DFT results

| compound | space group | method | imaginary refractive index k of the film at 193 nm | n_film(193 nm) |
|---|---|---|---|---|
| monoclinic Ge1 Mg3 N5 Sb1 | P21, #4 | r²SCAN+rVV10 with the gap of HSE06, with independent particles | 0.77 | 2.55 |